Compound  Symmetry  System  Method  Remark  Result
wurtzite ZnO  P6_3mc  (Al(Zn)–Cu(Zn)) defect complex, global-minimum configuration found for each charge state  HSE06  its two charges lie on unlike sites or axes; not checked against measurements  (+/0) thermodynamic transition level above the valence band edge 2.32 eV; rate of change with pressure of ET − EV for the (+1/0) level 4 meV/GPa; pressure dependence of the (+1/0) level depth below EC, d(EC − ET)/dP 12 meV/GPa
monoclinic ZrO2  P2_1/c  (Cl(O)–Nb(Zr)) defect complex, global-minimum configuration found for each charge state  DD-r2SCAN  the supercell may bias an open shell's anisotropy; not checked against measurements  lowest principal elastic dipole moment at charge +1 and EF = Ev (positive sign: defect expands the lattice) -6.0 eV; P2 (principal elastic dipole components ordered P1 ≤ P2 ≤ P3, positive = expansive), q = +1, EF = E_VBM 0.5 eV; P1 in the +1 charge state for EF = Ev (elastic dipole principal values ordered P1 ≥ P2 ≥ P3, positive for dilatation of the crystal) 17.6 eV
gas-phase insertion TaH3Cp2 + SiH2 → TaH2(SiH3)Cp2  -  -  PBE0-D3(BJ)//ωB97X-D3(BJ)  the same calculation in ωB97M-V missed its lab check on transition metals' reaction enthalpies  reaction enthalpy ΔHr (298 K) -287.1 kJ/mol
a 4-atom Re cluster on hydroxylated α-Al2O3(0001), with 15.3 bridging OH per nm²  -  lowest form found, unreacted with the surface  PBEsol  the same calculation in r2SCAN+rVV10 missed its lab check; may include a change of the surface itself  adatom detachment energy (one atom, final state an isolated adatom) 5.61 eV
gaseous Pd(O2CH)2  -  name: bis(formato)palladium  binary-encounter-Bethe (BEB) theory on G0W0 levels//ωB97X-D3(BJ)  not checked against measurements  total electron-impact ionization cross section at 100 eV 15.8 Å²; total electron-impact ionization cross section at 200 eV 13.6 Å²; total electron-impact ionization cross section at 500 eV 8.54 Å²; total electron-impact ionization cross section at 1000 eV 5.33 Å²
gaseous Mo(NtBu)Br  -  name: bromo(tert-butylimido)molybdenum  G0W0@ωB97X-D3(BJ)//ωB97X-D3(BJ)  not checked against measurements  electron binding energy of occupied level 1, numbered downward from the highest with degenerate levels taken together 8.0 eV; electron binding energy of occupied level 2, numbered downward from the highest with degenerate levels taken together 8.9 eV; electron binding energy of occupied level 3, numbered downward from the highest with degenerate levels taken together 10.0 eV; electron binding energy of occupied level 4, numbered downward from the highest with degenerate levels taken together 10.1 eV; electron binding energy of occupied level 5, numbered downward from the highest with degenerate levels taken together 10.4 eV; electron binding energy of occupied level 6, numbered downward from the highest with degenerate levels taken together 10.5 eV
Te-doped InN (P63mc, 6.25% of N sites substituted, 2.0×10²¹ cm⁻³)  -  periodic dopants in charge state q = 0, undoped lattice parameters from r2SCAN, w/o SOC  TASK on r2SCAN geometries  not checked against measurements  doping-induced shift of the lowest VBM-derived level -0.282 eV; Bloch spectral weight of the lowest level of the split VBM 23 %; doping-induced shift of the second-lowest sublevel of the split valence band edge 0.180 eV; Bloch spectral weight of the second level of the split VBM in order of increasing energy 62 %
Ge  Fd-3m  ordered alloy with S substituting for 1 of 16 Ge atoms, F-43m Ge15S cell, zero net charge, (111)[11-2] shear deformation with all other strains free to relax  r²SCAN  -  bond distance r_Ge–S (bond with the largest elongation, shear strain 17.5%) 2.669 Å; bond distance r_Ge–S (bond with the largest elongation, shear strain 21%) 2.688 Å; bond distance r_Ge–S (bond with the largest elongation, shear strain 24.5%) 2.713 Å; bond distance r_Ge–S (bond with the largest elongation, shear strain 26.2%) 2.767 Å; bond distance r_Ge–S (bond with the largest elongation, shear strain 28%) 2.840 Å; bond distance r_Ge–S (bond with the largest elongation, shear strain 29.8%) 2.922 Å
β-Si3N4(0001) with 6.0 NH2 and 6.0 NH per nm²  -  gain peak (mostly the symmetric C-H stretch of CH2 bonded to two C) in the infrared difference spectrum (after less before, reacting groups only, field normal to the surface, 20 cm-1 line width) of the step N-H* + Ru(EtCp)(dmpd) → N-Ru(EtCp)* + Hdmpd (dmpd = 2,4-dimethylpentadienyl), 1.5 nm² cell  r2SCAN+rVV10  not checked against measurements; the product may have lower forms  IR band strength gained per cell, quoted for a single line with the same peak height 19 km/mol
titanium silicide Ti5Si3  P6_3/mcm  interstitial nitrogen diffusion, along the [001] axis of most rapid transport, exposed to NH3 and H2 at 1 bar each, treated as a dilute solid solution with no compound precipitation  RPBE + harmonic transition-state theory on rescaled r2SCAN geometries and vibrations  not checked against measurements; beyond the dilute limit, so only a formal value  log₁₀[Φ/(atoms m⁻¹ s⁻¹)] at 100 °C 20.2; log₁₀[Φ/(atoms m⁻¹ s⁻¹)] at 400 °C 21.5; log₁₀[Φ/(atoms m⁻¹ s⁻¹)] at 800 °C 22.3
reaction AlH(N(CH3)2)2* → AlH(N(CH3)2)* + N(CH3)2* on Al/Cu-terminated θ-CuAl2(101)  -  -  rev-vdW-DF2  this method missed its lab check  transition-state energy relative to the adsorbed reactant 0.56 eV; ETS relative to the gas-phase reactant -1.78 eV
uncovered (111) face of In2O3 in its bixbyite form  -  C atom (bonded to N and 2 C) of intact adsorbed aniline, coverage 0.56 × 10¹⁴ cm⁻²  PBEsol ΔSCF on r2SCAN+rVV10 geometries  -  C 1s core-level binding energy (CLBE, from the surface's pre-adsorption vacuum level, aligned to one measured peak) 291.71 eV
monolayer of WSe2  -  one impact of a neutral 25 eV Kr atom, incident along the normal, aimed at a point 0.1 Å from the highest W atom, on a line that passes 1.84 Å from Se at the top and 1.87 Å from Se at the top, slab at 0 K, depths below the host's highest atom, negative above it  r2SCAN molecular dynamics  one trajectory, not a mean  potential energy gained by the system at time 1.3 fs -0.03 eV; potential energy gained by the system at time 9.8 fs 0.11 eV; potential energy gained by the system at time 18.5 fs 1.06 eV; potential energy gained by the system at time 27.5 fs 4.87 eV; potential energy gained by the system at time 38 fs 13.12 eV; potential energy gained by the system at time 40.7 fs 14.70 eV
monoclinic Ga2O3  -  point defect Os(Ga), gallium site having 6 oxygen neighbours, mean distance 2.00 Å, excess of spin-up over spin-down worth 3 μB at charge +2 and 2 μB at charge +1  HISS  such values missed their lab check  0 K emission peak width (FWHM) for capture of a CBM electron by the +2 charge state 0.56 eV
clean Pt(111) surface  -  Mo atom (in C5MoO5; bonded to 4 C and O, and to 2 Pt of the surface) of reacted Mo(CO)6 (split into C5MoO5 (on Pt) and CO (on Pt)), coverage 0.94 × 10¹⁴ cm⁻²  r2SCAN on r2SCAN+rVV10 geometries  other products may be lower  Mo Bader charge (ground state) 1.46 e; net Bader charge of the core-ionized molybdenum atom, core-hole charge included 1.06 e; gain in QTAIM electron population of the adsorbate due to the core hole (exaggerates the charge transfer) 1.06
AlSb  F-43m  Re on Al's site  r2SCAN+rVV10 with HSE06 band edges  -  lower limit of the stable charge states -1 e
amorphous silicon oxycarbide with 9% C and no H (modelled as Si42C10O64)  -  reaction Si-O + HBr → Si-Br + H-O of one molecule with one Si-O bond, at one 1.66 Å bond picked as typical, with the attacked Si bonded to 3 O and 1 C, and the leaving O to 2 Si at an angle of 129° to the bond  rev-vdW-DF2 on r2SCAN+rVV10 geometries  barely checked against measurements; the glass is a bond-switching model; probably about 0.2 eV too low, to judge by coupled cluster on molecules; the attacked bond doesn't fully break  energy of the transition state with respect to the separated reactants (free molecule and glass) 1.72 eV; activation barrier ΔE‡ referenced to the molecule's most stable precursor state at the bond 2.08 eV
hydroxylated hexagonal La2O3(0001) surface at a coverage of 10.0 OH nm⁻²  -  surface O atom (bonded to 2 La, and to Zr of the adsorbate; 0.1 Å below the adsorbate-free surface's top heavy atom; one of 2 alike) beside the adsorbed product of the step O-H* + O-Zr(NMe2)3* → (O)2Zr(NMe2)2* + HNMe2 (earlier: Zr(NMe2)4 binds at O-H and loses NMe2 as HNMe2), coverage 0.83 × 10¹⁴ cm⁻²  r2SCAN ΔSCF on r2SCAN+rVV10 geometries  its lab check passed, but had no case like this; one of several forms of this termination; the surface is metastable, as it has a lower form; the substrate's O line converged slowly; the product may have lower forms  initial-state component of the O 1s binding energy shift with respect to the substrate line 0.15 eV
GaSb:Si (F-43m, [Si] = 1.1×10²¹ cm⁻³, 6.25% of the Sb sublattice)  -  periodically arranged neutral impurities, cell dimensions from r2SCAN+rVV10 for the undoped crystal, no spin-orbit interaction  HSE06 on r2SCAN geometries  this method missed its lab check  blue shift of the absorption edge 0.661 eV; hole optical effective mass 0.351 m0; Drude plasma frequency 2.08 eV
Ba4Zr3O10 in the Ruddlesden-Popper structure  -  (001) film, ε_biax = +2%, Cmce  r2SCAN+rVV10  not checked against measurements  ΔE_strain relative to the unstrained structure 190.8 meV per formula unit; mean in-plane stress (positive for tension) 5.5 GPa
tetragonal (P42/nmc) Hf0.5Zr0.5O2 with Sc on 9.38% of the cation sites and V on 9.38% of the cation sites  -  stress-free, one quasi-random Hf13Zr13Sc3V3O64 cell  r2SCAN+rVV10  the tetragonal cell is distorted, and is tetragonal only on average  mean Z* of Sc 4.11 e; mean Z* of Hf 5.37 e; mean Z* of Zr 5.44 e; mean Z* of V 5.01 e; mean Z* of O -2.62 e
hafnium oxide HfO2  Pca2_1  point defect In(Hf), charge 0, spin 1/2, about C1 symmetry, nucleus: In with 7 O at 2.07 to 2.47 Å, part of the defect, 2.47 Å from the atom with the most spin  r2SCAN on HSE06 geometries  a lower, rearranged state exists; the electron may be partly the host's own  indium-115 quadrupole coupling constant eQV_zz/h -144 MHz; ∫(ρ↑ − ρ↓) dV over the atom's Voronoi cell 0.000 electrons
AlN(10-10), with one F on each top Al and one H on each top N  -  etch step *Al + *NH + HF(g) + HF(g) → *Al-F + *NH-H + HF(g) (HF splitting its H-F bond over Al and NH, with a second HF as the proton's relay), 0.93 nm² cell  r2SCAN+rVV10  the product has a lower form  theoretical thin-slab band gap including surface states after the reaction step and removal of any gaseous product 5.23 eV
Al-Sc compound Al3Sc  Pm-3m  L12, (001)[110] shear, remaining stress components relaxed to zero  PBEsol  -  true shear stress τ at γ = 1.4% 1.13 GPa; true shear stress τ at γ = 3.5% 2.76 GPa; true shear stress τ at γ = 7% 5.21 GPa; true shear stress τ at γ = 10.5% 7.45 GPa; true shear stress τ at γ = 14% 9.32 GPa; true shear stress τ at γ = 17.5% 10.2 GPa
hafnium zirconium oxide HfZrO4  Pc  point defect N(O), on the O site with 2 Hf + 2 Zr neighbours at a mean 2.19 Å, and after electron capture on the O site with 2 Hf + 2 Zr neighbours at a mean 2.19 Å, net spin 0 μB at charge +5 and 1 μB at charge +4, metastable at charge +4  HSE06  it has rearranged away from the named sites; one charge is never the lowest (negative U); an unsure charge correction; a lower structure may be missing  (5+/4+) thermodynamic transition level above the valence band edge 3.88 eV; (5+/4+) thermodynamic transition level below the conduction band edge 1.74 eV
Ni(CH2CHCH2)2* → Ni(CH2CHCH2)(CH2CHCH)* + H* on Cl-precovered Ni/Si-terminated NiSi(111) (5.2 Cl/nm²)  -  A = 1.16 nm²  harmonic transition-state theory on r2SCAN+rVV10//rev-vdW-DF2  the same calculation in rev-vdW-DF2 missed its lab check on clean surfaces' barriers; the barrier may be too high, as the path starts above the reactants' lowest state; the layer rearranges into a higher form than its reference, and a lower one may exist; the search may have missed a lower arrangement of the layer; may be too fast, as any rise to the separated fragments isn't counted  log10 of the unblocked reaction probability per gas-surface encounter at 300 °C (no blocking by the layer) -0.2
interfacial Zn at coincident Cu(111)/3C-SiC(-1-1-1) (C-terminated)  -  1 solute per 0.72 nm², 13:9 surface unit cell match, twist angle 13.9°, SiC strain -1.4% and -1.4%  RPBE  not checked against measurements; an idealized interface, with no sites tried inside the SiC  segregation energy at the most stable site, relative to a substitutional site in bulk Cu (negative = favorable segregation) -0.07 eV
Re substituting for Mo in amorphous MoN  -  mean of the per-site values  RPBE on r2SCAN geometries  not checked against measurements; a learned potential made the glass  energy of substitution with Re and Mo chemical potentials taken from the bulk elements 1.00 eV
gas-phase dissociation SnMe3(NiPr2)⁻ → SnMe2(NiPr2) + CH3⁻  -  -  ωB97M-V//ωB97X-D3(BJ)  not checked against measurements; the ion is at best metastable  reaction energy for dissociation at 0 K 2.24 eV
antimony-doped 2H-MoSe2 (P63/mmc) at a doping level of 6.7×10²⁰ atoms/cm³ (2.08% Se-site substitution)  -  layered bulk crystal, periodic neutral dopants, pristine r2SCAN+rVV10 cell, no SOC  r2SCAN on r2SCAN+rVV10 geometries  the same calculation in HSE06 missed its lab check  rigid-band c-axis hole optical mass of the dopant-free host at the same carrier concentration 1.31 m0; rigid-band in-plane (⊥ c) optical effective mass of the undoped host at the same hole density 0.895 m0
4H-SiC  P6_3mc  (Si(C)–V(C)) defect complex, h and k C sites, moment 1 μB for q = +1 and 0 μB for q = 0, metastable structure for q = +1  HSE06  such values missed their lab check  0 K emission peak width (FWHM) for capture of a CBM electron by the +1 charge state 0.38 eV; free-to-bound emission linewidth at 0 K (hole capture in charge state 0) 0.37 eV
glassy InGaZnO4  -  O atom (bonded to 2 In and 1 Ga; 3.50 Å from the defect) at an O vacancy holding one H (charge -1; as H on metal; the missing O was bonded to 3 In and 1 Zn; nearest metals In at 1.7 Å, Zn at 1.7 Å, In at 2.1 Å, In at 2.5 Å and Ga at 3.6 Å)  HSE06 on r2SCAN geometries  such values missed their lab check; a learned potential made the glass; it may ionize in a larger cell; metals trap two of the electrons, and in HSE06 such forms are almost never as stable as charge +1  ¹⁷O C_Q 4.34 MHz